{"formula": "cubic TaTiWMo", "sg": "F-43m", "xc": "r²SCAN", "density of states within about 0.2 eV of the Fermi level [states/eV per atom]": 1.176, "mean Fermi velocity [10⁵ m/s]": 5.269, "shear modulus (Hill average) [GPa]": 54.42, "Young's modulus (Hill average) [GPa]": 150.7, "elastic constant C11 [GPa]": 302.4, "elastic constant C12 [GPa]": 175.9}